Simulation summary

V2Co3Al in P4/mmm
functional: DFT-HSE06
computed electronic band gap: 0.00 eV

Sb4S2Te3Se in Pm
functional: DFT (LDA)
remark: doubtful: it includes the strain energy of another functional's geometry
ΔH_mix relative to Sb2STe2 (R-3m) and Sb2SSe2 (R-3m): 2.700 meV per atom

CsRb3I8 in Cm
functional: DFT-HSE06
computed direct band gap: 1.757 eV

MgCd3S4 in R3m
functional: HISS
remark: without LO-TO splitting
top zone-centre optical mode: 377 1/cm